formula, symmetry, method, remark, energy of mixing from CdP2 and ZnP2 in the Pna21 structure [meV/atom]
ordered Zn₀.₂₅Cd₀.₇₅P₂, P1, HSE06, doubtful: it includes the strain energy of another functional's geometry, 9.633